Computed values

rocksalt InAs [Fm3̄m], In-site Hg (HgIn), 1/16 substitution; DFT (PBEsol); a-axis length: 5.657 angstrom; avg. dopant–NN distance (6 neighbors): 2.842 angstrom; lattice volume change on a per-atom basis: 0.017 %
Ba2In4GeSn3 [P-4m2]; DFT (r2SCAN); a-axis length: 5.287 angstrom; unit-cell edge length c: 10.94 angstrom
AlIn₂ [Fddd]; DFT (r2SCAN); a-axis length: 5.692 angstrom; unit-cell edge length b: 9.460 angstrom; unit-cell edge length c: 20.82 angstrom; mass per unit volume: 6.082 g cm⁻³; mean nearest-neighbor separation: 2.922 angstrom; shortest nearest-neighbor distance: 2.764 angstrom
Ni₅Ir₅La₂ [Pmmm]; DFT (r2SCAN); a-axis length: 4.021 angstrom; unit-cell edge length b: 5.274 angstrom; unit-cell edge length c: 8.943 angstrom
ordered YAs₀.₇₅Sb₀.₂₅ [Cmmm]; DFT (r2SCAN); a-axis length: 8.390 angstrom; unit-cell edge length b: 11.85 angstrom; unit-cell edge length c: 4.182 angstrom
AgScNa₂Cl₆ [R3]; DFT (r2SCAN); a-axis length: 6.810 angstrom; unit-cell edge length c: 18.08 angstrom
ZrCa₂O₄ [Pbam]; hybrid DFT (HSE06); a-axis length: 5.711 angstrom; unit-cell edge length b: 9.878 angstrom; unit-cell edge length c: 3.281 angstrom
NbHf₂C₃ [P3̄m1]; DFT (r2SCAN); a-axis length: 3.240 angstrom; unit-cell edge length c: 7.941 angstrom
FeAl2 [P4/mmm], Zn substituting for Fe, 1 in 8; DFT (PBEsol); a-axis length: 4.144 angstrom; unit-cell edge length c: 2.642 angstrom; avg. dopant–NN distance (10 neighbors): 2.542 angstrom; lattice volume change on a per-atom basis: 1.510 %
GaIrTiMg [F4̄3m], Ti-site Nb (NbTi), 1/16 substitution; DFT (r2SCAN); a-axis length: 6.208 angstrom; avg. dopant–NN distance (8 neighbors): 2.710 angstrom; lattice volume change on a per-atom basis: 0.280 %
In₂Ag₇Au₃ [P3m1]; DFT (r2SCAN); a-axis length: 3.002 angstrom; unit-cell edge length c: 28.22 angstrom
Sr3Bi2Se6 [R-3m], Sn substituting for Bi, 1 in 6; r2SCAN+D3(BJ); a-axis length: 4.288 angstrom; unit-cell edge length c: 61.32 angstrom; avg. dopant–NN distance (6 neighbors): 2.959 angstrom; lattice volume change on a per-atom basis: -0.517 %
CuClI [P1̄]; DFT (PBEsol); a-axis length: 4.121 angstrom; unit-cell edge length b: 6.439 angstrom; unit-cell edge length c: 6.598 angstrom; mass per unit volume: 4.879 g cm⁻³; mean nearest-neighbor separation: 2.349 angstrom; shortest nearest-neighbor distance: 2.259 angstrom
V₃C [Pmmn]; DFT (r2SCAN); a-axis length: 4.184 angstrom; unit-cell edge length b: 7.871 angstrom; unit-cell edge length c: 2.797 angstrom; mass per unit volume: 5.942 g cm⁻³; mean nearest-neighbor separation: 1.992 angstrom; shortest nearest-neighbor distance: 1.957 angstrom
B11 AgTi, Ag-site Ni (NiAg), doped with 6.25% nickel; DFT (r2SCAN); a-axis length: 2.887 angstrom; unit-cell edge length c: 8.147 angstrom; avg. dopant–NN distance (12 neighbors): 2.894 angstrom; lattice volume change on a per-atom basis: -0.900 %
InIr₂Mg [Fm3̄m]; DFT (r2SCAN); a-axis length: 6.314 angstrom
VTi₃O₈ [Immm]; DFT (PBEsol); a-axis length: 5.824 angstrom; unit-cell edge length b: 6.456 angstrom; unit-cell edge length c: 6.485 angstrom
SrBaPBr [R3m]; hybrid DFT (HSE06); a-axis length: 4.575 angstrom; unit-cell edge length c: 23.04 angstrom; mass per unit volume: 4.006 g cm⁻³; mean nearest-neighbor separation: 3.154 angstrom; shortest nearest-neighbor distance: 3.045 angstrom
SnZnCu₂O₄ [C2/m]; DFT (r2SCAN); a-axis length: 11.70 angstrom; unit-cell edge length b: 3.159 angstrom; unit-cell edge length c: 5.459 angstrom
MoSrF₆ [Fm3̄m], F-site O (OF), 1/24 substitution; DFT (PBEsol); a-axis length: 8.686 angstrom; avg. dopant–NN distance: 1.699 angstrom; lattice volume change on a per-atom basis: -0.314 %
VTi₃C₂ [P6₃/mmc], vanadium-site W (W_V), 1/8 substitution; DFT (r2SCAN) (remark: doubtful); a-axis length: 3.027 angstrom; unit-cell edge length c: 19.08 angstrom; avg. dopant–NN distance (12 neighbors): 2.977 angstrom; lattice volume change on a per-atom basis: 2.274 %
ordered Sc₀.₆₂₅In₀.₃₇₅N [Amm2]; DFT (r2SCAN); a-axis length: 3.241 angstrom; unit-cell edge length b: 12.88 angstrom; unit-cell edge length c: 9.141 angstrom
Nb14MoIn [P4/mmm], V substituting for Nb (site 2 of 5), 1 in 28; DFT (r2SCAN); a-axis length: 6.584 angstrom; unit-cell edge length c: 6.614 angstrom; avg. dopant–NN distance (8 neighbors): 2.865 angstrom; lattice volume change on a per-atom basis: -0.774 %
SnRh₃Sr₂ [R3̄m], Sn-site Bi (BiSn), 1/4 substitution; DFT (r2SCAN); a-axis length: 5.804 angstrom; unit-cell edge length c: 12.81 angstrom; avg. dopant–NN distance (6 neighbors): 2.761 angstrom; lattice volume change on a per-atom basis: 0.875 %